{"compound": "hydroxylated α-Al2O3(0001), with 15.3 bridging OH per nm²", "system": "I atom (bonded to In; accepting 2 H bonds from O; one of 3 alike) of intact adsorbed InI3, coverage 0.73 per nm²", "method": "HSE06 ΔSCF on r2SCAN+rVV10 geometries", "remark": "its lab check passed, but had no case like this", "core-level I 3d5/2 binding energy (from the vacuum level of the adsorbate-free surface, calibrated to one measured line) [eV]": 623.24}
{"compound": "clean Rh(111)", "system": "I atom (in I3Ti; bonded to Ti, and to Rh of the surface) of reacted TiI4 (split into I3Ti (on Rh) and I (on Rh)), coverage = 1.01/nm2", "method": "r2SCAN ΔSCF on r2SCAN+rVV10 geometries", "remark": "its lab check passed, but had no case like this; other products may be lower", "core-level I 3d5/2 binding energy (from the Fermi level, calibrated to one measured line) [eV]": 619.50}
{"compound": "Ir(111), with a quarter layer of O in fcc hollows (2×2)", "system": "I atom (bonded to Ti, and to Ir of the surface) of intact adsorbed TiI4, coverage 0.98 per nm²", "method": "r2SCAN ΔSCF on r2SCAN+rVV10 geometries", "remark": "its lab check passed, but had no case like this; at best metastable, as a reacted form is lower; a bond of the surface opens", "core-level I 3d5/2 binding energy (from the Fermi level, calibrated to one measured line) [eV]": 618.77}
{"compound": "clean Cu(111)", "system": "I atom (in BI; bonded to B) of reacted BI3 (split into BI (on Cu) and 2 × I (on Cu)), coverage = 1.14/nm2", "method": "PBEsol ΔSCF on r2SCAN+rVV10 geometries", "remark": "its lab check passed, but had no case like this; other products may be lower", "core-level I 3d5/2 binding energy (from the Fermi level, calibrated to one measured line) [eV]": 619.65}
{"compound": "silanol-terminated SiO2 (α-cristobalite, (101) face) with 4.9 single ≡Si–OH sites per nm²", "system": "I atom (bonded to Al; accepting an H bond from O; one of 3 alike) of intact adsorbed AlI3, coverage = 0.61/nm2", "method": "PBEsol ΔSCF on r2SCAN+rVV10 geometries", "remark": "its lab check passed, but had no case like this", "core-level I 3d5/2 binding energy (from the vacuum level of the adsorbate-free surface, calibrated to one measured line) [eV]": 625.66}
{"compound": "bare monoclinic HfO2(-111)", "system": "I atom (in I3Si; bonded to Si, and to Hf of the surface; one of 2 alike) of reacted SiI4 (split into I3Si (on Hf and O) and I (on Hf)), coverage 0.76 per nm²", "method": "HSE06 ΔSCF on r2SCAN+rVV10 geometries", "remark": "its lab check passed, but had no case like this; other products may be lower", "core-level I 3d5/2 binding energy (from the vacuum level of the adsorbate-free surface, calibrated to one measured line) [eV]": 626.00}
{"compound": "bare Co(0001)", "system": "I atom (bonded to C, and to 2 Co of the surface) of intact adsorbed EtI, coverage 1.19 per nm²", "method": "RPBE ΔSCF on r2SCAN+rVV10 geometries", "remark": "its lab check passed, but had no case like this; at best metastable, as a reacted form is lower", "core-level I 3d5/2 binding energy (from the Fermi level, calibrated to one measured line) [eV]": 620.56}
{"compound": "adsorbate-free (111) surface of CoSi2 with Si/Co/Si as its top three atomic layers", "system": "I atom (bonded to Co and Si of the surface) of reacted TiI4 (split into I3Ti (on Co and Si) and I (on Co and Si)), coverage = 0.91/nm2", "method": "RPBE ΔSCF on r2SCAN+rVV10 geometries", "remark": "its lab check passed, but had no case like this; other products may be lower", "core-level I 3d5/2 binding energy (from the Fermi level, calibrated to one measured line) [eV]": 619.53}
{"compound": "bare Ge(100) in the p(2×2) buckled-dimer reconstruction", "system": "I atom (bonded to Hf, and to Ge of the surface; I-Hf 2.86 Å, I-surface Ge 2.92 Å; one of 2 alike) of intact adsorbed HfI4, coverage = 0.78/nm2", "method": "r2SCAN ΔSCF on r2SCAN+rVV10 geometries", "remark": "its lab check passed, but had no case like this", "core-level I 3d5/2 binding energy (from the vacuum level of the adsorbate-free surface, calibrated to one measured line) [eV]": 624.75}
{"compound": "bare Ru(0001)", "system": "I atom (bonded to Ti, and to Ru of the surface; one of 2 alike) of intact adsorbed TiI4, coverage 0.99 per nm²", "method": "RPBE ΔSCF on r2SCAN+rVV10 geometries", "remark": "its lab check passed, but had no case like this; partly dissociated, with a bond stretched by over 18%; at best metastable, as a reacted form is lower", "core-level I 3d5/2 binding energy (from the Fermi level, calibrated to one measured line) [eV]": 619.68}